the reaction MoO2Cl2* + SiCl3* → MoO2Cl* + SiCl4* on Mo/Si-terminated tetragonal MoSi2(110) was studied in rev-vdW-DF2 (remark: this method puts whole depositions too far uphill), where its reaction energy (each species adsorbed separately) equals 0.53 eV. an O vacancy–NH complex near the amorphous SiO2/amorphous InGaZnO4 interface (model 2) (distance from interface 1 into the amorphous SiO2: 1.7 Å) was studied in HSE06 hybrid DFT (remark: one site in one model; one charge is only metastable; the passivant doesn't stay bonded at the defect; includes a wider rearrangement of the stack; this method missed its lab check), where its transition level above valence band of amorphous InGaZnO4 (+4/+3) equals -0.77 eV. A surface O atom (bonded to 3 Zn, and to N of the adsorbate; 1.7 Å below the adsorbate-free surface's top heavy atom) beside reacted NF3 (split into NO (with O from the slab, on O), F (on In and Zn) and 2 × F (on Ga)) on clean amorphous InGaZnO4 (surface coverage 0.86 nm⁻²) was studied in r2SCAN+rVV10 (remark: one small patch, and a learned potential made the glass; other products may be lower), where its shortest bond length O-Zn equals 1.99 Å, its longest bond length O-Zn equals 2.16 Å and its bond length O-N (to the adsorbate) equals 1.56 Å. Within r2SCAN+rVV10 with HSE06 band edges, a Ba substitutional on Mo (BaMo) in molybdenite (MoS2) (space group P63/mmc, hexagonal) (optimal growth conditions for doping, Ba at -4.69 eV and Mo at -2.59 eV on a chemical-potential scale where the pure elements are 0) (remark: not converged with the cell's size; not checked against measurements) is found to have a formation energy with Fermi level at valence band top (charge +1) of 7.66 eV, a formation energy with Fermi level at valence band top (charge 0) of 7.75 eV, a formation energy with Fermi level at valence band top (charge -1) of 8.10 eV, a formation energy with Fermi level at valence band top (charge -2) of 9.30 eV and a formation energy with Fermi level in mid gap of 7.36 eV. Within r2SCAN+rVV10, a neutral P atom on Si's site in clean Si(001)-2×1 whose outermost atomic layer is Sb (lateral cell area of 2.36 nm²) (remark: includes a rearrangement of the surface) is found to have a mean length of the P atom's bonds to the host (in the third atomic layer (under a dimer row)) of 2.31 Å. Within LAK on r2SCAN geometries, an In atom (neighbours O at 2.04, 2.21, 2.23, 2.30 and 2.35 Å; H at 1.93 Å; nearest metal Ga at 3.00 Å; 1.93 Å from the defect) at an O vacancy holding one H (charge 0; as H on metal; the missing O was bonded to 3 In and 1 Ga; nearest metals Ga at 1.8 Å, In at 2.4 Å, In at 2.5 Å, In at 2.6 Å and Ga at 3.4 Å) in amorphous In-Ga-Zn oxide (In:Ga:Zn = 2:1:2) (remark: a learned potential made the glass; it may ionize in a larger cell; this form is never the stable one in HSE06) is found to have a net s spin on the atom (in its PAW sphere) of 0.003 electrons, a net p spin on the atom (in its PAW sphere) of 0.006 electrons and a net d spin on the atom (in its PAW sphere) of 0.002 electrons. The removal of one surface atom as Cu(g) on initially bare Cu(110), after adsorbing 11.2 Br per nm² (0.72 nm² cell) was studied in r2SCAN+rVV10 (remark: not checked against measurements; a rebuilt layer, which a real surface needn't reach; an upper bound), where its removal energy (at the easiest site found, with any ligands taken from the surface) equals 4.30 eV. An F atom (in F3S; bonded to S; one of 3 alike) of reacted SF6 (split into F3S (on Ni) and 3 × F (on Si)) on NiSi(010) (clean surface, Pnma indexing, b = shortest axis) (surface coverage 0.89 nm⁻²) was studied in r2SCAN+rVV10 (remark: the thin slab distorts; the surface is metastable, as it has a lower form; other products may be lower), where its bond length F-S equals 1.57 Å and its height above the adsorbate-free surface's top heavy atom equals 3.0 Å. Within HSE06 hybrid DFT, H on N's site in Si2CN4 (space group Aea2) (on the 8b site with 1 C neighbours at a mean 1.21 Å) (remark: the host's gap may be too narrow) is found to have a transition level above valence band (+2/0) of 1.16 eV and a transition level below conduction band (+2/0) of 4.65 eV. A surface O atom (bonded to H and Si, and to Hf of the adsorbate; donating an H bond to O; 0.1 Å above the adsorbate-free surface's top heavy atom) beside the adsorbed product of the step O-Hf(NEtMe)3* + glycol → O-Hf(NEtMe)2(OCH2CH2OH)* + HNEtMe (earlier: Hf(NEtMe)4 binds at O-H and loses NEtMe as HNEtMe) on α-cristobalite SiO2(101) with 4.9 single silanols per nm² (coverage 0.61 per nm²) was studied in HSE06 ΔSCF on r2SCAN+rVV10 geometries (remark: its lab check passed, but had no case like this; the product may have lower forms), where its core-level O 1s binding energy (from the vacuum level of the adsorbate-free surface, calibrated to one measured line) equals 538.68 eV and its core-level O 1s binding-energy shift (relative to the substrate's own line) equals 0.73 eV. Within LAK ΔSCF on r2SCAN geometries, an In atom (with a share of the trapped electrons; neighbours O at 2.12, 2.19, 2.27 and 2.44 Å; nearest metal Zn at 3.04 Å; 2.59 Å from the defect) at interstitial H (charge -1; as a hydroxyl; nearest metals Zn at 2.5 Å, Ga at 2.5 Å, In at 2.6 Å, Zn at 2.6 Å and Zn at 2.9 Å) in amorphous In-Ga-Zn oxide (In:Ga:Zn = 1:3:6) (remark: not checked against measurements; a learned potential made the glass; metals trap two of the electrons, and in HSE06 such forms are almost never as stable as charge +1; includes a lasting rearrangement of the glass; without the cell's charged background, about 0.2 eV higher per unit of positive charge) is found to have a core-level In 3d binding-energy shift (relative to its element's mean in the defect-free film) of -0.50 eV. the reaction Mo((CH3)3CN)* → Mo(CH3C(CH2)(CH3)N)* + H* on Mo(111) was studied in optB88-vdW//rev-vdW-DF2 (remark: this method puts whole depositions too far uphill), where its reaction energy (each species adsorbed separately) equals -0.02 eV. Within transition-state theory on PBE0-D3(BJ), the gas-phase reaction SiH3Cl → SiHCl + H2 (remark: not checked against measurements) is found to have a log10 of the high-pressure rate constant in s⁻¹ (200 °C) of -13.6, a log10 of the high-pressure rate constant in s⁻¹ (300 °C) of -8.8 and a log10 of the high-pressure rate constant in s⁻¹ (400 °C) of -5.3. One Kr atom in fluorosilicate glass (SiOF) with 7% F (modelled as Si36F8O68) (at one cell's bottleneck, centred 2.34 Å from the nearest atom of the undisturbed glass, closest contact Kr to F 2.87 Å) was studied in PBE0-D3(BJ) on r2SCAN+rVV10 geometries (remark: not checked against measurements; the glass is a bond-switching model), where its barrier to permeation (highest point of the easiest path through the glass, relative to the free gas) equals 0.50 eV and its barrier to diffusion (highest point of the easiest path through the glass, relative to the lowest site) equals 0.80 eV. Within r2SCAN+rVV10, aniline adsorbed on Ge(100)-(2×1), with one Cl on each dimer atom (coverage 0.78 per nm², intact) (remark: not checked against measurements) is found to have an adsorption energy (negative if bound) of -0.42 eV. the surface reaction RhHF5_ads → RhF5_ads + H_ads on single-crystal Rh(111) was studied in RPBE//rev-vdW-DF2 (remark: this method puts whole depositions too far uphill), where its reaction energy (each species adsorbed separately) equals -0.88 eV. Within r2SCAN+rVV10 on rev-vdW-DF2 geometries, an ordered monolayer of the amine C12H27N (R-NH2 → RNH2*, R = dodecyl) on clean cobalt (0001) surface (molecular coverage 3.81 nm⁻², 1 per periodic cell) (remark: this kind of calculation missed its lab check; such changes were mostly too negative) is found to have a change in work function on coating of -2.66 eV. A P substitutional on O (PO) in alpha-Ga2O3 (space group R-3c, rhombohedral) (atoms exchanged with reservoirs of the pure elements) was studied in HSE06 hybrid DFT (remark: not checked against measurements), where its formation energy with Fermi level at valence band top (charge -1) equals 10.61 eV. gaseous GaMe2Ph (name: dimethyl(phenyl)gallium) was studied in binary-encounter-Bethe (BEB) theory on Hartree-Fock orbitals with an ωB97M-V threshold (remark: not checked against measurements), where its total electron-impact ionization cross section at 70 eV equals 21.4 Å², its total electron-impact ionization cross section at 100 eV equals 20.8 Å², its total electron-impact ionization cross section at 200 eV equals 16.6 Å², its total electron-impact ionization cross section at 500 eV equals 9.88 Å² and its total electron-impact ionization cross section at 1000 eV equals 6.07 Å². a single gas-phase pair of neutral Ru and La atoms (lowest-energy electronic solution found, head-on encounter, energy as ECM) was studied in scalar-relativistic ωB97M-V (remark: not checked against measurements), where its distance of closest approach (at 1000 eV) equals 0.715 Å and its distance of closest approach (at 3000 eV) equals 0.519 Å. Within PBEsol on r2SCAN geometries, Al_i in amorphous Na2Si2O5 (charge: +3, configurational average over supercells) (remark: not checked against measurements; a learned potential made the glass; a lower path may be missing) is found to have a barrier to migrate 10 Å from its lowest site of 3.40 eV. Within DLPNO-CCSD(T)/CBS//B3LYP-D4 plus ωB97M-V/SMD solvation, the aqueous-phase reaction between HF and Si(OH)3(OHf(OH)3) producing SiF(OH)3 and Hf(OH)4 (undissociated solutes at 1 mol L⁻¹ in pure water, no explicit solvent molecules) (remark: checked against only a few measurements; the continuum hydrates HF too weakly) is found to have a Gibbs energy of reaction at 25 °C of -17.5 kJ/mol. Diffusion of interstitial F in Ir (path: the lowest for long-range travel) was studied in RPBE, where its migration barrier equals 1.25 eV. A freestanding 0.62-nm-thick (111)-oriented thin film of NiSi2 (space group Fm-3m, cubic) (6-atomic-layer slab, both surfaces Si-terminated, unrelaxed spacing of 0.78 Å to the subsurface Ni layer, ordered O adlayer (8 atoms/nm²) on the top surface, T = 300 K, transport along [10-1]) was studied in RPBE on rescaled r2SCAN geometries (remark: not checked against measurements; for the clean film: a slightly lower magnetic state may exist), where its ratio to the clean film's ballistic conductance (along the same crystal direction) equals 0.655. Within HSE06 ΔSCF on r2SCAN+rVV10 geometries, a surface O atom (bonded to H and 2 Hf; accepting an H bond from O, donating an H bond to O; 0.2 Å below the adsorbate-free surface's top heavy atom) beside reacted acetylacetone (enol) (split into C5H7O2 (on Hf) and H (on O)) on hydroxylated monoclinic HfO2(001), with 7.6 bridging OH per nm² (coverage 0.95 per nm²) (remark: its lab check passed, but had no case like this; other products may be lower) is found to have a core-level O 1s binding energy (from the vacuum level of the adsorbate-free surface, calibrated to one measured line) of 536.32 eV and a core-level O 1s binding-energy shift (relative to the substrate's own line) of 1.01 eV. Within r2SCAN with spin–orbit coupling, SrPdIn (space group Pnma, orthorhombic) (after r2SCAN structural relaxation, unit cell with b < a < c) is found to have a mean Fermi velocity of 5.71 ×10⁵ m/s. one Ti atom filling a single Ru vacancy 4.3 Å beneath the Al-terminated (100) facet of RuAl was studied in r2SCAN+rVV10 on rescaled rev-vdW-DF2 geometries (remark: the same calculation in rev-vdW-DF2 missed its lab check on pure metals), where its substitution energy (Ti taken from solid Ti, Ru returned to solid Ru) equals -0.16 eV. A free-standing 1.75 nm thick (100) film of CoSi (space group P213) (32 atomic layers, both faces Co/Si-terminated and cut 1.32 Å above the next Co/Si layer) was studied in r2SCAN meta-GGA (remark: not checked against measurements; magnetic here, unlike the bulk, perhaps spuriously), where its excess energy over the bulk crystal (0 K) equals 0.195 eV/atom and its excess energy per nominal surface area (0 K) equals 2.60 J/m². Within r2SCAN+rVV10, adsorbed BH3 on amorphous Al2O3 at an OH coverage of 7.2 groups per nm² (undissociated, 0.90 molecules/nm²) (remark: not checked against measurements; one small patch, and a learned potential made the glass; the surface is metastable, as it has a lower form; a bond of the surface opens) is found to have an adsorption energy (against half a free B2H6 molecule) of -0.64 eV. antipolar orthorhombic (Pbca) Hf0.5Zr0.5O2 with Ga on 3.12% of the cation sites and F on 1.56% of the anion sites (stress-free, one quasi-random Zr16Hf15GaO63F cell) was studied in r2SCAN+rVV10, where its effective coordination number of O equals 3.5, its mean bond length of O equals 2.136 Å, its effective coordination number of F equals 2.6 and its mean bond length of F equals 2.197 Å. Sn on B's site beside Cl on N's site in free-standing monolayer h-BN was studied in HSE06 hybrid DFT (remark: such sites, shapes and spins missed their lab check), where its Bader charge of the Sn atom (charge -1) equals 0.90 e, its distance from the Cl atom to its nearest neighbour, B (charge -1) equals 1.84 Å and its Bader charge of the Cl atom (charge -1) equals -0.76 e. an extra Ag atom in amorphous Ti47N33O20 (relaxed from the largest voids, mean over sites) was studied in RPBE on r2SCAN geometries (remark: not checked against measurements; a learned potential made the glass), where its solution energy (against bulk Ag) equals 2.65 eV.